DFT results

Q: What does r2SCAN give for a Mo atom occupying a Hf lattice site (Mo_Hf) in monoclinic hafnia (charge +2) (remark: such values missed their lab check, which had only other elements; the frozen core may make Hf's shifts 10 to 20% too large)?
A: The initial-state Hf 4f core-level shift ΔEB with respect to the perfect crystal for the atom at 3.3 Å from the defect centre is 0.52 eV, the initial-state EB(defective) − EB(pristine) for Hf 4f, averaged over 2 atoms 3.4 Å from the defect center is 0.46 eV, the initial-state EB(defective) − EB(pristine) for Hf 4f, averaged over 3 atoms 3.5 Å from the defect center is 0.34 eV, the initial-state Hf 4f core-level shift ΔEB with respect to the perfect crystal for the atom at 3.6 Å from the defect centre is 0.39 eV and the initial-state Hf 4f core-level shift ΔEB with respect to the perfect crystal for the atom at 4.0 Å from the defect centre is 0.58 eV.